AuInO2 [R-3m, #166], (10-10) surface plane, d_slab = 4.8 Å
functional: DFT-r2SCAN
vacuum work function: 5.7 eV

PtPdSi2 [Pmn2_1, #31], (100) surface plane, d_slab = 5.3 Å
functional: DFT-PBE
vacuum work function: 4.7 eV

AuPdSn2 [P-3m1, #164], (11-20) surface plane, d_slab = 6.3 Å
functional: DFT (LDA)
vacuum work function: 4.5 eV

B20 iron monosilicide, (001) surface plane, d_slab = 11.1 Å
functional: WC
remark: doubtful
vacuum work function: 4.5 eV

AuAg3 [R-3m], (11-20) surface, 8.6 Å film
functional: BLYP
vacuum work function: 3.9 eV

FeSb2 [Pnnm], (010) surface, 9.8 Å film
functional: DFT-PBE
vacuum work function: 4.7 eV

Si3C [R3m, #160], (11-20) surface plane, d_slab = 13.2 Å
functional: DFT-PBE
vacuum work function: 4.5 eV

Ni2GeSi [Pmc2_1, #26], (010) surface plane, d_slab = 17.2 Å
functional: DFT (LDA)
vacuum work function: 4.7 eV

argentic oxide, thin (101)-oriented layer, ≈8 Å thick, O → Se substitution at the outermost O sites
functional: DFT-PBEsol
vacuum work function: 5.2 eV

TaNb2CN2 [Imm2, #44], (010) surface plane, d_slab = 6.6 Å
functional: DFT-PBEsol
vacuum work function: 3.3 eV

HfSnS2Se2 [C2/m], sheet, 1 layer
functional: DFT (LDA)
vacuum work function: 6.1 eV

IrCoGeSi [P2_1, #4], (100) surface plane, d_slab = 13.8 Å
functional: r2SCAN+rVV10
vacuum work function: 4.7 eV